{"compound": "CaMgC3", "space_group": "Pmn21, No. 31", "method": "LDA", "hole effective mass (harmonic mean over directions) [m_e]": 1.545, "isotropic shear modulus μ (Hill approximation) [GPa]": 27.98, "VRH Young's modulus [GPa]": 75.11, "maximum phonon frequency at Γ (simulation cell) [1/cm]": 1797, "Poisson's ratio (Hill)": 0.342, "longitudinal sound velocity v_l (polycrystalline) [km s⁻¹]": 7.009}
{"compound": "Co2Ni3Al3", "space_group": "Amm2, No. 38", "method": "SevenNet-0 (machine-learned potential)", "remark": "doubtful: it relaxed to a cell whose proportions differ from the given one's by over 8%", "aggregate shear-wave velocity V_S [km s⁻¹]": 2.636, "Θ_D (elastic) [K]": 389.9}
{"compound": "CrB-type ZrSi", "system": "(100)-oriented surface, 7.5 Å film", "method": "HISS", "E_vac − E_F [eV]": 4.03}
{"compound": "La2BiSbO8", "space_group": "I-4, No. 82", "method": "GGA-PBEsol", "hole effective mass (harmonic mean over directions) [m_e]": 3.291}
{"compound": "Ga5N2As2Sb", "space_group": "R3m, No. 160", "system": "(11-20)-oriented surface, 7.4 Å film", "method": "GGA-PBEsol", "computed smallest valence-to-conduction band gap at the same k-point [eV]": 1.054}
{"compound": "HfRh4Zn2Ga", "space_group": "P4/mmm, No. 123", "method": "r²SCAN", "near-Fermi-level density of states (DOS, window half-width ≈ 0.4 eV) [states/eV per atom]": 0.229}
{"compound": "scheelite-type ZrGeO4", "system": "Pb_Ge center, 1 in 4", "method": "r2SCANh", "computed largest spacing between adjacent energy levels near the Fermi level [eV]": 4.137, "computed gap between the highest occupied and lowest unoccupied levels [eV]": 4.137}
{"compound": "Mo2CrPtN", "space_group": "P4/mmm", "system": "neutral Mo-on-Pt antisite, 30-atom cell", "method": "GGA-PBEsol", "near-Fermi-level density of states (DOS, window half-width ≈ 0.4 eV) [states/eV per atom]": 0.873, "spin polarization near E_F [%]": 1.21, "cell spin magnetic moment [Bohr magnetons]": 4.938, "highest spin moment of any atom [Bohr magnetons]": 1.285}
{"compound": "CaHf2Ir2", "space_group": "I4/mmm, No. 139", "system": "Zr_Hf center, 1 in 10", "method": "LDA", "remark": "doubtful: it includes the strain energy of another functional's geometry", "ΔE_sub [eV]": 0.19}
{"compound": "HfPtSe3Te", "space_group": "Cm, No. 8", "system": "two-dimensional (2D) nanosheet, 2 layers", "method": "r²SCAN", "remark": "doubtful: the gap is so narrow that the bands may be crossed or inverted", "computed VBM–CBM gap [eV]": 0.02}
{"compound": "Ti2Rh", "space_group": "I4/mmm, No. 139", "system": "(110)-oriented surface, 6.4 Å film", "method": "r2SCAN+D3(BJ)-ATM", "E_vac − E_F [eV]": 4.18}
{"compound": "Sr2ZrGeO6", "space_group": "Fm-3m, No. 225", "system": "Al_Ge center, 1 in 4", "method": "r²SCAN", "lattice parameter a [Å]": 7.928, "average distance from the dopant site to its 6 nearest neighbors [Å]": 1.908, "atomic volume change ΔΩ/Ω_0 [%]": 0.124}
{"compound": "Rb2TiF5", "space_group": "Immm, No. 71", "method": "GGA-PBEsol", "near-Fermi-level density of states (DOS, window half-width ≈ 0.2 eV) [states/eV per atom]": 0.340, "spin polarization near E_F [%]": 100, "isotropic shear modulus μ (Hill approximation) [GPa]": 14.73, "VRH Young's modulus [GPa]": 39.15, "highest spin moment of any atom [Bohr magnetons]": 0.760, "Poisson's ratio (Hill)": 0.329}
{"compound": "RbCdBiBr2Cl4", "space_group": "C2", "method": "r²SCAN", "hole effective mass (harmonic mean over directions) [m_e]": 4.048, "enthalpy of mixing ΔH_mix from the P312 end members RbCdBiBr6 and RbCdBiCl6 [meV/atom]": -1.122}
{"compound": "Au5Sn", "space_group": "R32", "system": "Mn substituting for Au (next to 9 Au and 3 Sn), 1 in 20", "method": "r²SCAN", "remark": "doubtful: the k-mesh, or the interpolation on it, may be too coarse", "lattice parameter a [Å]": 5.131, "lattice parameter c [Å]": 14.47}
{"compound": "alpha-V2O5", "space_group": "Pmmn, No. 59", "system": "(100)-oriented surface, 7.1 Å film", "method": "r²SCAN", "computed VBM–CBM gap [eV]": 2.33, "measured": "bulk V2O5 (orthorhombic, Pmmn): optical gap = 2.2 eV (single crystal, optical absorption edge)"}